HfSi2 [Cmcm, No. 63], Si_i defect by r²SCAN (remark: another form has nearly the same energy) -> relaxation volume (216-site supercell) 16.5 Å³, distance from the defect atom to the nearest Si atom 2.30 Å, Bader charge of the Si defect atom -0.24 e
h-BN-like GaN with 33.3% Sc substitution on the cation sublattice, layers constrained to be planar, lattice-matched in plane to wurtzite (0001), biaxially strained by +1%, one SQS supercell (Ga32Sc16N48) by HSE06 on r²SCAN+rVV10 geometries (remark: not checked against measurements) -> energy relative to the wurtzite film 276.3 meV per formula unit